Within HSE06 hybrid DFT, CsNbCl6 [C2/c] is found to have a calculated bandgap energy of 3.40 eV.
Within r2SCAN meta-GGA, RuCo3Zr2 [P63/mmc, #194] is found to have a mean atomic volume of 14.6 Å3/atom.